{"compound": "Li2MgFeF6", "space_group": "P1", "method": "r²SCAN+U", "electrons per atom (filled shells, Fe 3d)": 6.1, "band centre from the valence band top (filled shells, Fe 3d) [eV]": -3.32, "electrons per atom (filled shells, F 2p)": 5.8, "band centre from the valence band top (filled shells, F 2p) [eV]": -5.21}
{"compound": "Sr2Au3Zn4In", "space_group": "P-4m2", "method": "DFT (r2SCAN)", "electrons per atom (filled shells, In 5p)": 3.1, "band centre from the Fermi level (filled shells, In 5p) [eV]": -2.66}
{"compound": "C8H10Mn3N8O10", "space_group": "P21/c", "method": "r²SCAN+rVV10", "electrons per atom (filled shells, N 2p)": 3.4, "band centre from the valence band top (filled shells, N 2p) [eV]": -5.86, "electrons per atom (filled shells, H 1s)": 0.4, "band centre from the valence band top (filled shells, H 1s) [eV]": -8.36}
{"compound": "Hf3CBi", "space_group": "Cmcm", "method": "DFT (r2SCAN)", "electrons per atom (filled shells, Bi 6p)": 3.6, "band centre from the Fermi level (filled shells, Bi 6p) [eV]": -3.91}
{"compound": "Sr2PdZn4Ga3", "space_group": "P-4m2", "method": "DFT (r2SCAN)", "electrons per atom (filled shells, Pd 4d)": 9.5, "band centre from the Fermi level (filled shells, Pd 4d) [eV]": -2.91, "electrons per atom (filled shells, Zn 3d)": 10, "band centre from the Fermi level (filled shells, Zn 3d) [eV]": -7.40, "electrons per atom (filled shells, Ga 4s)": 1.6, "band centre from the Fermi level (filled shells, Ga 4s) [eV]": -6.26}
{"compound": "Eu3Ga8", "space_group": "Immm", "method": "DFT (r2SCAN)", "electrons per atom (filled shells, Eu 5d)": 1.6, "band centre from the Fermi level (filled shells, Eu 5d) [eV]": -2.82, "electrons per atom (filled shells, Eu 4f)": 6.8, "band centre from the Fermi level (filled shells, Eu 4f) [eV]": -0.31, "electrons per atom (filled shells, Ga 4s)": 1.0, "band centre from the Fermi level (filled shells, Ga 4s) [eV]": -6.69}
{"compound": "Rb2Ti4H3F21", "space_group": "P-1", "method": "DFT (r2SCAN)", "electrons per atom (filled shells, F 2p)": 5.5, "band centre from the valence band top (filled shells, F 2p) [eV]": -1.46}
{"compound": "C4H7CuNO5", "space_group": "P21/c", "method": "r²SCAN+rVV10", "electrons per atom (filled shells, C 2p)": 2.2, "band centre from the valence band top (filled shells, C 2p) [eV]": -5.97, "electrons per atom (filled shells, O 2p)": 4.8, "band centre from the valence band top (filled shells, O 2p) [eV]": -4.18}